First-principles data

At the PBEsol level, CuFr4Br3 [Cmmm] shows a formation energy of -1.18 eV atom⁻¹.